According to DFT (PBE), HfGe4SiN8 (R3m) has a volume of 11 Å³ per atom.

At the RPBE level, Fe3Co2Mn7 (P-4m2) (remark: doubtful: it includes the strain energy of another functional's geometry) shows a formation energy of 0.2 eV per atom.